Calculated properties

DFT-r2SCAN gives the (100) surface of Ca2Zr3O8 (C2/m) (5.2 Å film) a mean nearest-neighbour distance of 2.093 angstrom, a slab thickness between the outermost nuclei of 3.857 angstrom and a minimum distance between any two atoms of 2.077 angstrom.
DFT-PBEsol gives the (11-20) surface of HgSbP (P3m1) (7.7 Å film) a mean nearest-neighbour distance of 2.586 angstrom, a slab thickness between the outermost nuclei of 6.287 angstrom and a minimum distance between any two atoms of 2.500 angstrom.
DFT-r2SCAN gives the Zr3GaO (100) surface (Cmcm, #63) (5.2 Å thick film) a mean nearest-neighbour distance of 2.324 angstrom, a slab thickness between the outermost nuclei of 3.833 angstrom and a minimum distance between any two atoms of 2.191 angstrom.
DFT-r2SCAN predicts that the Fe2CoNi2 (0001) surface (R-3m, #166) (10.1 Å thick film) has a mean nearest-neighbour distance of 2.461 angstrom, a slab thickness between the outermost nuclei of 8.099 angstrom and a minimum distance between any two atoms of 2.449 angstrom.
DFT-PBEsol gives a (010) film of GaAl2N3 (about 14 Å thick ({110} on the underlying cubic axes), with Sc for the outermost Al) a mean nearest-neighbour distance of 1.892 angstrom, a vertical height h between the lowest and highest atoms of 12.96 angstrom and a distance from a substituent to the closest unsubstituted atom of the slab of 1.981 angstrom.
DFT-HSE06 predicts that the ordered InP0.5As0.5 (010) surface (Pmn2_1, #31) (17.0 Å thick film) has a mean nearest-neighbour distance of 2.578 angstrom, a slab thickness between the outermost nuclei of 15.34 angstrom and a minimum distance between any two atoms of 2.554 angstrom.
DFT-r2SCAN predicts that the SrScSb (100) surface (P4/nmm, #129) (4.5 Å thick film) has a mean nearest-neighbour distance of 3.044 angstrom, a slab thickness between the outermost nuclei of 2.733 angstrom and a minimum distance between any two atoms of 2.920 angstrom.
DFT-r2SCAN gives the Sc2Pd2Sn (0001) surface (R-3m, #166) (14.7 Å thick film) a mean nearest-neighbour distance of 2.764 angstrom, a slab thickness between the outermost nuclei of 13.25 angstrom and a minimum distance between any two atoms of 2.731 angstrom.
DFT-PBEsol predicts that a (10-10) surface slab of SrAl (roughly 12 Å in thickness, outermost Al sites occupied by Ga) has a mean nearest-neighbour distance of 2.922 angstrom, a vertical height h between the lowest and highest atoms of 9.893 angstrom and a distance from a substituent to the closest unsubstituted atom of the slab of 2.405 angstrom.
DFT-r2SCAN predicts that the Ta5Pd (110) surface (P4/mmm, #123) (9.3 Å thick film) has a mean nearest-neighbour distance of 2.728 angstrom, a slab thickness between the outermost nuclei of 6.898 angstrom and a minimum distance between any two atoms of 2.685 angstrom.
HSE06+D3 predicts that a two-dimensional crystal of TaMoReS6 (Cm, #8) (1 monolayer) has a mean nearest-neighbour distance of 2.384 angstrom, a vertical height h between the lowest and highest atoms of 3.152 angstrom, a lattice parameter a of 3.163 angstrom and a b of 16.42 angstrom.
DFT-HSE06 gives the (001) surface of LiScSi2O6 (C2/c) (10.1 Å film) a mean nearest-neighbour distance of 1.668 angstrom, a slab thickness between the outermost nuclei of 9.404 angstrom and a minimum distance between any two atoms of 1.560 angstrom.
DFT-r2SCAN gives the RhNiCu2 (11-20) surface (R-3m, #166) (3.9 Å thick film) a mean nearest-neighbour distance of 2.413 angstrom, a slab thickness between the outermost nuclei of 2.480 angstrom and a minimum distance between any two atoms of 2.234 angstrom.
DFT-r2SCAN gives the (100) surface of Co3PtPd2 (C2/m) (21.9 Å film) a mean nearest-neighbour distance of 2.532 angstrom, a slab thickness between the outermost nuclei of 20.07 angstrom and a minimum distance between any two atoms of 2.443 angstrom.
DFT-r2SCAN gives the Mg5Ag4Cu (101) surface (P4/mmm, #123) (12.6 Å thick film) a mean nearest-neighbour distance of 2.779 angstrom, a slab thickness between the outermost nuclei of 11.95 angstrom and a minimum distance between any two atoms of 2.643 angstrom.
DFT-r2SCAN predicts that the Ti4CN3 (110) surface (P2/c, #13) (7.6 Å thick film) has a mean nearest-neighbour distance of 1.983 angstrom, a slab thickness between the outermost nuclei of 6.615 angstrom and a minimum distance between any two atoms of 1.885 angstrom.
DFT-r2SCAN predicts that the AuAg3In8 (111) surface (Pm-3m, #221) (3.8 Å thick film) has a mean nearest-neighbour distance of 2.786 angstrom, a slab thickness between the outermost nuclei of 1.486 angstrom and a minimum distance between any two atoms of 2.785 angstrom.
DFT-r2SCAN gives the Ta2AlC MAX phase (11-20) surface (6.1 Å thick film) a mean nearest-neighbour distance of 2.238 angstrom, a slab thickness between the outermost nuclei of 4.584 angstrom and a minimum distance between any two atoms of 2.046 angstrom.
DFT-PBEsol predicts that the (001) surface of YCu3P2 (C2/m) (6.3 Å film) has a mean nearest-neighbour distance of 2.415 angstrom, a slab thickness between the outermost nuclei of 4.822 angstrom and a minimum distance between any two atoms of 2.327 angstrom.
DFT-PBEsol predicts that a (110) surface slab of TaNiGa (roughly 12 Å in thickness, outermost Ga sites occupied by Al) has a mean nearest-neighbour distance of 2.475 angstrom, a vertical height h between the lowest and highest atoms of 10.40 angstrom and a distance from a substituent to the closest unsubstituted atom of the slab of 2.461 angstrom.
DFT-r2SCAN predicts that the (100) surface of YFeIrSi2 (I-4m2) (8.0 Å film) has a mean nearest-neighbour distance of 2.436 angstrom, a slab thickness between the outermost nuclei of 6.457 angstrom and a minimum distance between any two atoms of 2.260 angstrom.
DFT-r2SCAN gives the hcp Ag (10-11) surface (P6_3/mmc, #194) (10.9 Å thick film) a mean nearest-neighbour distance of 2.865 angstrom, a slab thickness between the outermost nuclei of 9.089 angstrom and a minimum distance between any two atoms of 2.848 angstrom.
DFT-r2SCAN gives the (10-10) surface of NbMoSi (P-62m) (17.9 Å film) a mean nearest-neighbour distance of 2.555 angstrom, a slab thickness between the outermost nuclei of 16.35 angstrom and a minimum distance between any two atoms of 2.426 angstrom.
DFT-PBEsol gives the FeNi5 (101) surface (P4/mmm, #123) (11.9 Å thick film) a mean nearest-neighbour distance of 2.408 angstrom, a slab thickness between the outermost nuclei of 10.93 angstrom and a minimum distance between any two atoms of 2.343 angstrom.